DFT results

Task: estimate the r²SCAN+rVV10 result for brenkite (Ca2CO3F2).
Answer: mass density 3.23 g/cm³, energy relative to competing phases 7 meV atom⁻¹ and E_coh 5.96 eV atom⁻¹
As measured, it has a density of 3.126 g/cm³ (brenkite, X-ray cell).

Q: What does r²SCAN+rVV10 give for tetragonal PtS(110)/cubic MnO(100)?
A: The work of separation is 1.09 J/m2, the shortest distance across the interface is 2.12 Å and the interface dipole potential is 2.01 eV.

Task: estimate the DFT-r2SCAN result for Re on SiGe(110).
Answer: areal energy density of the interface 1.07 J/m2

Q: What does r²SCAN+rVV10 with HSE06 band edges give for P-3m1 BaMg2P2(0001) on P63/mmc GaSe(0001)?
A: The ΔE_v (BaMg2P2 relative to GaSe) is 1.14 eV and the ΔE_c (BaMg2P2 relative to GaSe) is 1.10 eV.

Task: estimate the r²SCAN+rVV10 result for Fd-3m Si(110) on Pnma LaGaO3(001).
Answer: work of separation 1.95 J/m2, shortest distance across the interface 1.75 Å and interface dipole potential 2.25 eV

Task: estimate the DFT-r2SCAN result for Pd2B [Pnnm, #58].
Answer: mass density 9.76 g/cm³, energy relative to competing phases -32 meV atom⁻¹, E_coh 5.07 eV atom⁻¹ and DOS(E_F) 0.26 per eV per atom
Experiment gives it a density of 9.93 g/cm³ (anti-CaCl2 type, calculated from lattice constants, X-ray).

Task: estimate the r²SCAN+rVV10 with HSE06 band edges result for cubic RhSi(100) on top of tetragonal Sr4As2O(001) (remark: this method failed a lab check: a barrier's change between two metals on one substrate).
Answer: Φ_Bn 0.823 eV and Φ_Bp 0.925 eV

Task: estimate the r²SCAN+rVV10 result for hexagonal Ti(10-10)/monoclinic ZrO2(110) (remark: this method failed a lab check: work of separation).
Answer: work of separation 2.77 J/m2

Task: estimate the r²SCAN+rVV10 result for R-3m MoB2(01-12) on P42/nmc HfO2(101).
Answer: shortest distance across the interface 1.47 Å and interface dipole potential -0.255 eV

Q: What does r²SCAN+rVV10 with HSE06 band edges give for Fm-3m PbS(100) on P63/mmc Li3P(10-11), fit 2?
A: The ΔE_v (PbS relative to Li3P) is 0.0940 eV and the ΔE_c (PbS relative to Li3P) is -0.748 eV.

Q: What does r²SCAN+rVV10 give for hexagonal Pr(0001)/tetragonal Hf3Si2(110)?
A: The work of separation is 3.31 J/m2, the shortest distance across the interface is 2.99 Å and the contact potential difference (CPD) is -1.07 eV.

Task: estimate the r²SCAN+rVV10 result for R-3 CaPtF6(01-12) on P63mc ZnO(11-20).
Answer: work of separation 0.917 J/m2, shortest distance across the interface 2.13 Å and interface dipole potential 0.523 eV

Q: What does r²SCAN+rVV10 with HSE06 band edges give for the tetragonal ZnF2(100)/orthorhombic CaSnO3(100) heterojunction, coincidence cell 2?
A: The ΔE_v (ZnF2 relative to CaSnO3) is -1.75 eV and the ΔE_c (ZnF2 relative to CaSnO3) is 0.197 eV.

Q: What does r²SCAN+rVV10 give for bct In(110)/B2 NdCd(100)?
A: The work of separation is 2.28 J/m2, the shortest distance across the interface is 3.18 Å and the contact potential difference (CPD) is 1.15 eV.

Task: estimate the r²SCAN+rVV10 with HSE06 band edges result for trigonal PtSe2(0001) on top of scheelite-type CaZnF4(112) (remark: this method failed a lab check: a barrier's change between two metals on one substrate).
Answer: Φ_Bn 3.40 eV and Φ_Bp 4.42 eV

Task: estimate the r²SCAN+rVV10 result for orthorhombic YCuS2(100)/cubic RbF(100).
Answer: work of separation 0.554 J/m2, shortest distance across the interface 2.12 Å and interface dipole potential 3.02 eV

Task: estimate the r²SCAN+rVV10 result for tetragonal HgI2(001)/trigonal Er2O2Se(0001).
Answer: work of separation 0.259 J/m2, shortest distance across the interface 3.29 Å and interface dipole potential -0.114 eV

Task: estimate the r²SCAN+rVV10 with HSE06 band edges result for body-centered cubic Ta(110) on top of cubic Si(110) (remark: this method failed a lab check: a barrier's change between two metals on one substrate).
Answer: Φ_Bn 0.564 eV and Φ_Bp 0.552 eV
When Ta on Si is measured, the Schottky barrier for electrons is 0.59 eV (n-type, approximate typical value, thin silicide layer forms at interface).

Q: What does r²SCAN with HSE06 band edges give for the CrNb/a-SiO2 interface (remark: a learned potential made the glass; doubtful)?
A: The Φ_Bp is 5.18 eV.

Q: What does r²SCAN+rVV10 give for P63/mmc Mg(10-10) on Pnma SrCaSn(100)?
A: The shortest distance across the interface is 3.15 Å and the interface dipole potential is 1.66 eV.

Q: What does r²SCAN+rVV10 with HSE06 band edges give for Pm-3m Ca3BiN(100) on C2/c BiVO4(010)?
A: The ΔE_v (Ca3BiN relative to BiVO4) is 2.95 eV and the ΔE_c (Ca3BiN relative to BiVO4) is 0.515 eV.

Q: What does r²SCAN+rVV10 with HSE06 band edges give for the cubic CaS(100)/tetragonal SrO2(001) heterojunction?
A: The ΔE_v (CaS relative to SrO2) is 0.917 eV and the ΔE_c (CaS relative to SrO2) is -0.392 eV.

Task: estimate the r²SCAN+rVV10 result for tetragonal Ti5Si4(001)/cubic RuGe(100) (remark: this method failed a lab check: work of separation).
Answer: work of separation 3.97 J/m2

Task: estimate the r²SCAN+rVV10 with HSE06 band edges result for face-centered cubic Pb(100) on top of cubic BeSe(110) (remark: this method failed a lab check: a barrier's change between two metals on one substrate).
Answer: Φ_Bn 1.02 eV and Φ_Bp 2.32 eV

Q: What does r²SCAN with HSE06 band edges give for Be on AlP(001) (remark: this method failed a lab check: a barrier's change between two contacts on one III–V crystal; this method failed a lab check: a barrier's change between two nitrides or other such compounds on Si or Ge)?
A: The Φ_Bn is 0.426 eV and the Φ_Bp is 1.83 eV.

Q: What does r²SCAN+rVV10 give for cubic YMg(100)/orthorhombic PdP2O6(210) (remark: this method failed a lab check: work of separation)?
A: The work of separation is 4.41 J/m2.

Q: What does r²SCAN+rVV10 with HSE06 band edges give for an Os(0001)/BaO-terminated BaTiO3(001) stack?
A: The Φ_Bn is 2.50 eV.

Q: What does r²SCAN+rVV10 give for TiO2(110) [P4_2/mnm]/zircon-type HfSiO4(101), coincidence cell 3?
A: The work of separation is 0.888 J/m2, the shortest distance across the interface is 1.89 Å and the interface dipole potential is 0.607 eV.

Q: What does r²SCAN+rVV10 give for Pm-3m NbIr3(100) on P63mc MgTe(10-10), fit 2?
A: The shortest distance across the interface is 2.59 Å and the interface dipole potential is -0.0766 eV.

Q: What does r²SCAN+rVV10 with HSE06 band edges give for a Mo(110)/Ca-terminated CaTiO3(010) stack?
A: The Φ_Bn is 0.344 eV.

Q: What does r²SCAN+rVV10 give for I41/amd Mo2N(001) on P21/m MoTe2(001)?
A: The work of separation is 1.49 J/m2, the shortest distance across the interface is 2.67 Å and the contact potential difference (CPD) is -1.17 eV.

Task: estimate the r²SCAN+rVV10 result for rhombohedral LaCuO2(01-12)/hexagonal MoTe2(0001).
Answer: work of separation 0.398 J/m2, shortest distance across the interface 3.09 Å and interface dipole potential -0.174 eV